## single Pd atom on freestanding pristine monolayer WSe2 in the 1H phase
HSE06+rVV10 on r2SCAN+rVV10 geometries results
remark: not checked against measurements
penetration barrier through the sheet from the landing site: 3.97 eV

## single gas-phase pair of neutral Cs and Pb atoms, energies in the center-of-mass system, collision at zero impact parameter, lowest state found
scalar-relativistic ωB97M-V results
remark: not checked against measurements; lacks spin-orbit coupling, which matters here
minimum approach distance at an energy of 1 eV: 2.542 Å
minimum approach distance at an energy of 3 eV: 2.317 Å
minimum approach distance at an energy of 10 eV: 2.004 Å
minimum approach distance at an energy of 30 eV: 1.687 Å
minimum approach distance at an energy of 100 eV: 1.344 Å

## Al-terminated CsCl-type NiAl(100) with 7.6 H atoms per nm², deposited at random and annealed, sample-averaged (N = 2), 131 Å² surface area per cell
LAK + Boltzmann transport results
remark: the same calculation in r2SCAN missed its lab check on pure metals
degree of diffuse electron scattering, 1 - p (0 when purely specular): 0.466
slope of film resistivity versus inverse thickness per surface, thick-film limit: 5.26 μΩ cm nm

## monoclinic hafnium zirconate (space group Pc), pair made of Al incorporated on the Hf sublattice and Al incorporated on the Hf sublattice (Al_Hf–Al_Hf), ferroelectric orthorhombic phase with alternating (001) planes of Hf and Zr, q = -2
r2SCAN results
Bader charge of one O atom 1.0 Å from the defect center: -1.45 e
Bader charge of one O atom 1.7 Å from the defect center: -1.38 e
O QTAIM charge (single atom, 2.4 Å from the defect centre, lower-valued of 2 site types there): -1.44 e
net Bader charge of one oxygen atom located 2.4 Å from the center of the defect, for the higher-valued of 2 kinds of site there: -1.38 e
Bader charge of one Zr atom 2.7 Å from the defect center: 2.66 e
Bader charge of one O atom 2.7 Å from the defect center: -1.37 e

## alpha-AlF3 (01-12), 5-fold coordinated site, ligand transfer F* + Sn(acac)2 → acac* + SnF(acac), which hands acac to a top Al atom (originally bonded to 5 F), surface area of 1.92 nm² per cell
rev-vdW-DF2//r2SCAN+rVV10 results
remark: r2SCAN+rVV10 missed its lab check on barriers; a higher saddle may lie on the way; a lower path may exist; the saddle covers only a later part of the step; the saddle may be that of another motion
reaction barrier with respect to the path's starting point: 0.31 eV
energy of the transition state relative to the isolated reactants: -1.56 eV
Ea,overall (largest rise from any state to a later one, incl. desorption): 0.90 eV

## orthorhombic Pt2Al intermetallic (space group Pnma), at the r2SCAN equilibrium geometry, lattice constants ordered b < a < c
HSE06 + Boltzmann transport with a constant mean free path results
remark: the same calculation in r2SCAN missed its lab check; a component's sign depends on the scattering that is assumed
ordinary Hall effect (OHE) coefficient in a weak a-axis magnetic field at 295 K (negative for electrons): 1.60 ×10⁻¹⁰ m³/C
ordinary RH (B ∥ b, B → 0, 295 K): 2.89 ×10⁻¹⁰ m³/C
RH (ordinary, B → 0, B ∥ c, T = 295 K, negative if electron-like): -0.826 ×10⁻¹⁰ m³/C
direction-averaged initial slope dρ_H/dB of the ordinary Hall resistivity at 295 K (negative if electron-like): 1.22 ×10⁻¹⁰ m³/C

## wurtzite ZnO (space group P63mc), interstitial O, charge +1, spin 1/2, about C1 symmetry, nucleus: Zn with 4 O at 1.91 to 2.07 Å, 2.07 Å from the atom with the most spin
PBEsol on HSE06 geometries results
zinc-67 nuclear quadrupole coupling constant (NQCC): 38.4 MHz
Voronoi spin population of the atom: 0.017 electrons

## InGaZnO4 in the amorphous state, Zn atom (bonded to 4 O; 2.99 Å from the defect) at an O vacancy holding one H (charge +1; as H on metal; the missing O was bonded to 2 In, 1 Ga and 1 Zn; nearest metals Ga at 1.7 Å, In at 2.4 Å, Zn at 2.6 Å, In at 2.8 Å and Zn at 3.2 Å)
r2SCAN results
remark: not checked against measurements; a learned potential made the glass; without the cell's charged background, about 0.2 eV higher per unit of positive charge; with the core hole its sign may differ
initial-state Zn 1s core-level binding energy shift relative to the Zn average in the defect-free film: -0.20 eV
ΔEB(Zn 1s, initial state) with respect to the same site in the defect-free cell: 0.01 eV